First-principles data

compound & functional & remark & result \\
\hline
gas-phase reaction GaF3 → GaF2 + F & a collision-limit estimate on PBE0-D3(BJ) & not checked against measurements & log10 of an upper bound on the high-pressure rate constant in s⁻¹ (200 °C) -35.8; log10 of an upper bound on the high-pressure rate constant in s⁻¹ (300 °C) -26.5; log10 of an upper bound on the high-pressure rate constant in s⁻¹ (400 °C) -20.0 \\
AlH(CH₃)₂ + IrCl(CO)₃ → AlH(CH₃)₂Cl + Ir(CO)₃ reaction with all species adsorbed on Al/Ir-terminated IrAl(110) & harmonic transition-state theory on r²SCAN+rVV10//rev-vdW-DF2 & the same calculation in rev-vdW-DF2 missed its lab check on barriers; a bond is so stretched that an adsorbate may be little more than its pieces; the barrier may be far too high, as the path may not begin at the reactant's lowest pose; only an estimate, as no saddle converged & log10 of the forward rate constant in s⁻¹ (200 °C, per site at unit coverages) 5.0; log10 of the forward rate constant in s⁻¹ (300 °C, per site at unit coverages) 6.2; log10 of the forward rate constant in s⁻¹ (400 °C, per site at unit coverages) 7.1; log10 of the backward rate constant in s⁻¹ (300 °C, per site at unit coverages) -0.1 \\